Calculated properties

gaseous SiH3(NEt2) (name: (diethylamino)silane) was studied in binary-encounter-Bethe (BEB) theory on Hartree-Fock orbitals with an ωB97M-V threshold (remark: not checked against measurements), where its total electron-impact ionization cross section at 10 eV equals 0.296 Å², its total electron-impact ionization cross section at 12 eV equals 0.639 Å², its total electron-impact ionization cross section at 15 eV equals 1.97 Å², its total electron-impact ionization cross section at 20 eV equals 5.68 Å², its total electron-impact ionization cross section at 30 eV equals 11.4 Å² and its total electron-impact ionization cross section at 50 eV equals 16.0 Å².

Within binary-encounter-Bethe (BEB) theory on Hartree-Fock orbitals with an ωB97M-V threshold, gaseous ZnF (name: zinc monofluoride) (remark: not checked against measurements) is found to have a total electron-impact ionization cross section at 10 eV of 0.0519 Å², a total electron-impact ionization cross section at 12 eV of 0.256 Å², a total electron-impact ionization cross section at 15 eV of 0.533 Å², a total electron-impact ionization cross section at 20 eV of 1.23 Å², a total electron-impact ionization cross section at 30 eV of 2.30 Å² and a total electron-impact ionization cross section at 50 eV of 3.36 Å².

Within binary-encounter-Bethe (BEB) theory on Hartree-Fock orbitals with an ωB97M-V threshold, gaseous MgH(OEt) (name: ethoxohydridomagnesium) (remark: not checked against measurements) is found to have a total electron-impact ionization cross section at 10 eV of 0.232 Å², a total electron-impact ionization cross section at 12 eV of 1.11 Å², a total electron-impact ionization cross section at 15 eV of 2.41 Å², a total electron-impact ionization cross section at 20 eV of 4.83 Å², a total electron-impact ionization cross section at 30 eV of 8.11 Å² and a total electron-impact ionization cross section at 50 eV of 10.6 Å².

Within binary-encounter-Bethe (BEB) theory on Hartree-Fock orbitals with an ωB97M-V threshold, gaseous MoO2(NEt2) (name: (diethylamido)dioxomolybdenum) (remark: not checked against measurements; Hartree-Fock's electronic state may differ from DFT's) is found to have a total electron-impact ionization cross section at 10 eV of 0.161 Å², a total electron-impact ionization cross section at 12 eV of 0.433 Å², a total electron-impact ionization cross section at 15 eV of 1.48 Å², a total electron-impact ionization cross section at 20 eV of 5.11 Å², a total electron-impact ionization cross section at 30 eV of 11.0 Å² and a total electron-impact ionization cross section at 50 eV of 16.5 Å².

Within binary-encounter-Bethe (BEB) theory on Hartree-Fock orbitals with an ωB97M-V threshold, gaseous CHI3 (name: triiodomethane) (remark: not checked against measurements) is found to have a total electron-impact ionization cross section at 10 eV of 0.190 Å², a total electron-impact ionization cross section at 12 eV of 2.00 Å², a total electron-impact ionization cross section at 15 eV of 5.19 Å², a total electron-impact ionization cross section at 20 eV of 9.63 Å², a total electron-impact ionization cross section at 30 eV of 14.6 Å² and a total electron-impact ionization cross section at 50 eV of 17.4 Å².

Within binary-encounter-Bethe (BEB) theory on Hartree-Fock orbitals with an ωB97M-V threshold, gaseous AlClI (name: chloroiodoaluminium) (remark: not checked against measurements) is found to have a total electron-impact ionization cross section at 10 eV of 0.303 Å², a total electron-impact ionization cross section at 12 eV of 1.13 Å², a total electron-impact ionization cross section at 15 eV of 3.10 Å², a total electron-impact ionization cross section at 20 eV of 6.15 Å², a total electron-impact ionization cross section at 30 eV of 9.47 Å² and a total electron-impact ionization cross section at 50 eV of 11.4 Å².

gaseous SiMe3(NHSiMe3) (name: hexamethyldisilazane (HMDS)) was studied in binary-encounter-Bethe (BEB) theory on Hartree-Fock orbitals with an ωB97M-V threshold (remark: not checked against measurements), where its total electron-impact ionization cross section at 10 eV equals 0.205 Å², its total electron-impact ionization cross section at 12 eV equals 0.665 Å², its total electron-impact ionization cross section at 15 eV equals 2.57 Å², its total electron-impact ionization cross section at 20 eV equals 8.67 Å², its total electron-impact ionization cross section at 30 eV equals 17.3 Å² and its total electron-impact ionization cross section at 50 eV equals 24.3 Å².

gaseous NbBr3 (name: niobium tribromide) was studied in binary-encounter-Bethe (BEB) theory on Hartree-Fock orbitals with an ωB97M-V threshold (remark: not checked against measurements; Hartree-Fock's electronic state may differ from DFT's), where its total electron-impact ionization cross section at 10 eV equals 0.195 Å², its total electron-impact ionization cross section at 12 eV equals 0.536 Å², its total electron-impact ionization cross section at 15 eV equals 3.07 Å², its total electron-impact ionization cross section at 20 eV equals 7.32 Å², its total electron-impact ionization cross section at 30 eV equals 12.1 Å² and its total electron-impact ionization cross section at 50 eV equals 15.4 Å².

Within binary-encounter-Bethe (BEB) theory on Hartree-Fock orbitals with an ωB97M-V threshold, gaseous SeS2 (name: selenium disulfide) (remark: not checked against measurements; its ionization threshold is unsure; spin-contaminated) is found to have a total electron-impact ionization cross section at 10 eV of 0.100 Å², a total electron-impact ionization cross section at 12 eV of 0.981 Å², a total electron-impact ionization cross section at 15 eV of 2.60 Å², a total electron-impact ionization cross section at 20 eV of 5.35 Å², a total electron-impact ionization cross section at 30 eV of 8.59 Å² and a total electron-impact ionization cross section at 50 eV of 10.7 Å².

gaseous In(SiMe3)Cl2 (name: dichloro(trimethylsilyl)indium) was studied in binary-encounter-Bethe (BEB) theory on Hartree-Fock orbitals with an ωB97M-V threshold (remark: not checked against measurements), where its total electron-impact ionization cross section at 10 eV equals 0.0879 Å², its total electron-impact ionization cross section at 12 eV equals 0.503 Å², its total electron-impact ionization cross section at 15 eV equals 2.76 Å², its total electron-impact ionization cross section at 20 eV equals 7.81 Å², its total electron-impact ionization cross section at 30 eV equals 14.6 Å² and its total electron-impact ionization cross section at 50 eV equals 20.3 Å².

Within binary-encounter-Bethe (BEB) theory on Hartree-Fock orbitals with an ωB97M-V threshold, gaseous GeCpCl3 (name: trichloro(cyclopentadienyl)germane) (remark: not checked against measurements) is found to have a total electron-impact ionization cross section at 10 eV of 0.207 Å², a total electron-impact ionization cross section at 12 eV of 0.699 Å², a total electron-impact ionization cross section at 15 eV of 2.65 Å², a total electron-impact ionization cross section at 20 eV of 7.59 Å², a total electron-impact ionization cross section at 30 eV of 14.7 Å² and a total electron-impact ionization cross section at 50 eV of 20.7 Å².

Within binary-encounter-Bethe (BEB) theory on Hartree-Fock orbitals with an ωB97M-V threshold, gaseous RuH(CO) (name: carbonylhydridoruthenium) (remark: not checked against measurements; Hartree-Fock's electronic state may differ from DFT's) is found to have a total electron-impact ionization cross section at 10 eV of 0.209 Å², a total electron-impact ionization cross section at 12 eV of 0.875 Å², a total electron-impact ionization cross section at 15 eV of 2.10 Å², a total electron-impact ionization cross section at 20 eV of 3.97 Å², a total electron-impact ionization cross section at 30 eV of 6.62 Å² and a total electron-impact ionization cross section at 50 eV of 8.71 Å².